Simulation summary

According to PET-OMAD-S (machine-learned potential), orthorhombic HgBeS$_2$ (Pmc2$_1$) has a polycrystalline shear modulus in the Voigt-Reuss-Hill approximation of 31.45 GPa, a Hill-averaged Young's modulus of 82.57 GPa, an isotropic Poisson ratio (VRH) of 0.313, a polycrystalline longitudinal elastic wave velocity v$_l$ of 4.382 km/s, a transverse sound velocity v$_t$ of the polycrystalline aggregate of 2.288 km/s and a θ$_D$^el of 286.0 K.

According to MACE-MPA-0 (machine-learned potential), SrAgZn2In (Imm2) has a polycrystalline shear modulus in the Voigt-Reuss-Hill approximation of 16.47 GPa, a Hill-averaged Young's modulus of 43.68 GPa, an isotropic Poisson ratio (VRH) of 0.326, a polycrystalline longitudinal elastic wave velocity v$_l$ of 3.199 km/s, a transverse sound velocity v$_t$ of the polycrystalline aggregate of 1.626 km/s and a θ$_D$^el of 189.4 K.

According to r²SCAN, orthorhombic Ge$_3$N$_2$O$_3$ (Cmcm) has a polycrystalline shear modulus in the Voigt-Reuss-Hill approximation of 85.03 GPa, a Hill-averaged Young's modulus of 221.3 GPa, an isotropic Poisson ratio (VRH) of 0.301, a polycrystalline longitudinal elastic wave velocity v$_l$ of 7.218 km/s and a transverse sound velocity v$_t$ of the polycrystalline aggregate of 3.851 km/s.

At the PBEsol level, SrSnCl6 (Fm-3m) shows a polycrystalline shear modulus in the Voigt-Reuss-Hill approximation of 8.42 GPa, a Hill-averaged Young's modulus of 22.71 GPa, a C$_{11}$ of 65.50 GPa, a C$_{12}$ of 4.71 GPa and a C$_{44}$ of 2.14 GPa.

According to PET-OMAD-S (machine-learned potential), beta-GaAlO$_3$ has a polycrystalline shear modulus in the Voigt-Reuss-Hill approximation of 84.68 GPa, a Hill-averaged Young's modulus of 218.3 GPa, an ω$_{max}$(Γ) of the simulation cell of 773.4 1/cm, a mixing energy relative to Ga$_2$O$_3$ and Al$_2$O$_3$ in the C2/m structure of 24.49 meV atom⁻¹, an isotropic Poisson ratio (VRH) of 0.289 and a polycrystalline longitudinal elastic wave velocity v$_l$ of 7.739 km/s.

According to SevenNet-l3i5 (machine-learned potential), Ni5ZnSe (P4/mmm) has a polycrystalline shear modulus in the Voigt-Reuss-Hill approximation of 38.23 GPa, a Hill-averaged Young's modulus of 105.4 GPa, a C$_{11}$ of 181.0 GPa, a C$_{12}$ of 132.0 GPa, a C$_{13}$ of 128.1 GPa and a C$_{33}$ of 163.1 GPa.

According to SevenNet-0 (machine-learned potential), CaLaPdCu (Amm2) has a polycrystalline shear modulus in the Voigt-Reuss-Hill approximation of 11.81 GPa, a Hill-averaged Young's modulus of 32.82 GPa, an isotropic Poisson ratio (VRH) of 0.390, a polycrystalline longitudinal elastic wave velocity v$_l$ of 3.329 km/s, a transverse sound velocity v$_t$ of the polycrystalline aggregate of 1.415 km/s and a θ$_D$^el of 163.8 K.

According to PET-MAD-S 1.6 (machine-learned potential), orthorhombic Ga$_3$SbNAs$_3$ (Amm2) has a polycrystalline shear modulus in the Voigt-Reuss-Hill approximation of 23.15 GPa, a Hill-averaged Young's modulus of 61.24 GPa, an isotropic Poisson ratio (VRH) of 0.323, a polycrystalline longitudinal elastic wave velocity v$_l$ of 3.959 km/s, a transverse sound velocity v$_t$ of the polycrystalline aggregate of 2.026 km/s and a θ$_D$^el of 245.1 K.

At the PET-MAD-S 1.6 (machine-learned potential) level, monoclinic Mo$_4$Si$_3$Ge (C2/m) shows a polycrystalline shear modulus in the Voigt-Reuss-Hill approximation of 89.26 GPa, a Hill-averaged Young's modulus of 231.7 GPa, an isotropic Poisson ratio (VRH) of 0.298, a polycrystalline longitudinal elastic wave velocity v$_l$ of 6.397 km/s, a transverse sound velocity v$_t$ of the polycrystalline aggregate of 3.431 km/s and a θ$_D$^el of 464.6 K.

According to MACE-MPA-0+D3(BJ) (machine-learned potential), PtN2O2 (R-3m) has a polycrystalline shear modulus in the Voigt-Reuss-Hill approximation of 28.65 GPa, a Hill-averaged Young's modulus of 72.57 GPa, a C$_{11}$ of 193.9 GPa, a C$_{12}$ of 64.99 GPa, a C$_{13}$ of 2.06 GPa and a C$_{33}$ of 54.30 GPa.

According to MACE-MPA-0 (machine-learned potential), trigonal FeRbO$_6$Cl (P312) has a polycrystalline shear modulus in the Voigt-Reuss-Hill approximation of 19.04 GPa, a Hill-averaged Young's modulus of 50.16 GPa, a C$_{11}$ of 96.22 GPa, a C$_{12}$ of 58.17 GPa, a C$_{13}$ of 6.16 GPa and a C$_{33}$ of 89.34 GPa.

At the PBEsol level, monoclinic Ba$_4$AsSbBr$_2$ (P2/m) shows a polycrystalline shear modulus in the Voigt-Reuss-Hill approximation of 14.21 GPa, a Hill-averaged Young's modulus of 35.92 GPa, an ω$_{max}$(Γ) of the simulation cell of 133.1 1/cm, an isotropic Poisson ratio (VRH) of 0.264, a polycrystalline longitudinal elastic wave velocity v$_l$ of 3.025 km/s and a transverse sound velocity v$_t$ of the polycrystalline aggregate of 1.714 km/s.

At the MACE-MPA-0 (machine-learned potential) level, tetragonal PdHf$_8$ (I4/mmm) shows a polycrystalline shear modulus in the Voigt-Reuss-Hill approximation of 20.65 GPa, a Hill-averaged Young's modulus of 58.44 GPa, a C$_{11}$ of 151.0 GPa, a C$_{12}$ of 79.16 GPa, a C$_{13}$ of 112.7 GPa and a C$_{33}$ of 127.2 GPa.

According to PBEsol, trigonal Ga$_3$In$_3$As$_4$Sb$_2$ (P3m1) has a polycrystalline shear modulus in the Voigt-Reuss-Hill approximation of 28.60 GPa, a Hill-averaged Young's modulus of 73.05 GPa, a C$_{11}$ of 96.71 GPa, a C$_{12}$ of 34.74 GPa, a C$_{13}$ of 29.68 GPa and a C$_{33}$ of 110.3 GPa.

At the PBEsol level, monoclinic VAlCs$_2$Te$_4$ (C2) shows a polycrystalline shear modulus in the Voigt-Reuss-Hill approximation of 5.54 GPa, a Hill-averaged Young's modulus of 14.34 GPa, an ω$_{max}$(Γ) of the simulation cell of 317.6 1/cm, a max. atomic spin moment m$_s$ of 1.913 μ_B, a mixing energy relative to CsVTe$_2$ and CsAlTe$_2$ in the C2/c structure of 40.06 meV atom⁻¹ and an isotropic Poisson ratio (VRH) of 0.294.

At the MACE-MPA-0+D3(BJ) (machine-learned potential) level, monoclinic SnZnAg$_2$S$_3$Te (Cm) shows a polycrystalline shear modulus in the Voigt-Reuss-Hill approximation of 11.64 GPa, a Hill-averaged Young's modulus of 32.45 GPa, an isotropic Poisson ratio (VRH) of 0.394, a polycrystalline longitudinal elastic wave velocity v$_l$ of 3.531 km/s, a transverse sound velocity v$_t$ of the polycrystalline aggregate of 1.478 km/s and a θ$_D$^el of 171.8 K.

At the PET-OMAD-S+D3(BJ) (machine-learned potential) level, tetragonal TiAg$_2$Li$_2$S$_4$ (I$\bar{4}$2m) shows a polycrystalline shear modulus in the Voigt-Reuss-Hill approximation of 18.54 GPa, a Hill-averaged Young's modulus of 47.60 GPa, a C$_{11}$ of 97.63 GPa, a C$_{12}$ of 37.74 GPa, a C$_{13}$ of 25.53 GPa and a C$_{33}$ of 28.97 GPa.

According to PET-OMAD-S (machine-learned potential), orthorhombic ZrWSiGe (Pmm2) has a polycrystalline shear modulus in the Voigt-Reuss-Hill approximation of 42.06 GPa, a Hill-averaged Young's modulus of 115.9 GPa, an isotropic Poisson ratio (VRH) of 0.378, a polycrystalline longitudinal elastic wave velocity v$_l$ of 4.789 km/s, a transverse sound velocity v$_t$ of the polycrystalline aggregate of 2.122 km/s and a θ$_D$^el of 278.9 K.

At the PBEsol level, SnSi2Ge3 (I-4m2) shows a polycrystalline shear modulus in the Voigt-Reuss-Hill approximation of 46.21 GPa, a Hill-averaged Young's modulus of 113.6 GPa, a C$_{11}$ of 139.3 GPa, a C$_{12}$ of 22.62 GPa, a C$_{13}$ of 46.96 GPa and a C$_{33}$ of 116.4 GPa.

According to SevenNet-0 (machine-learned potential), rhombohedral Sn$_4$Cu$_2$Bi (R$\bar{3}$m) has a polycrystalline shear modulus in the Voigt-Reuss-Hill approximation of 10.17 GPa, a Hill-averaged Young's modulus of 28.60 GPa, a C$_{11}$ of 61.57 GPa, a C$_{12}$ of 39.41 GPa, a C$_{13}$ of 48.45 GPa and a C$_{33}$ of 63.48 GPa.

According to PET-OMat-S (machine-learned potential), Hg5S2Se2Te (I-4m2) has a polycrystalline shear modulus in the Voigt-Reuss-Hill approximation of 14.03 GPa, a Hill-averaged Young's modulus of 37.86 GPa, a C$_{11}$ of 66.58 GPa, a C$_{12}$ of 22.67 GPa, a C$_{13}$ of 37.15 GPa and a C$_{33}$ of 50.42 GPa.

At the PBEsol level, trigonal BiHgRbCl$_6$ (P312) shows a polycrystalline shear modulus in the Voigt-Reuss-Hill approximation of 4.44 GPa, a Hill-averaged Young's modulus of 11.96 GPa, a C$_{11}$ of 26.40 GPa, a C$_{12}$ of 15.96 GPa, a C$_{13}$ of 9.60 GPa and a C$_{33}$ of 11.10 GPa.

According to PET-OMat-S (machine-learned potential), tetragonal Zn$_2$IrMg (I$\bar{4}$m2) has a polycrystalline shear modulus in the Voigt-Reuss-Hill approximation of 45.13 GPa, a Hill-averaged Young's modulus of 120.4 GPa, a C$_{11}$ of 147.6 GPa, a C$_{12}$ of 111.3 GPa, a C$_{13}$ of 102.1 GPa and a C$_{33}$ of 159.1 GPa.

At the SevenNet-0 (machine-learned potential) level, MgMn4Se2Te3 (I-4m2) shows a polycrystalline shear modulus in the Voigt-Reuss-Hill approximation of 10.61 GPa, a Hill-averaged Young's modulus of 29.42 GPa, a C$_{11}$ of 64.55 GPa, a C$_{12}$ of 28.13 GPa, a C$_{13}$ of 37.82 GPa and a C$_{33}$ of 50.61 GPa.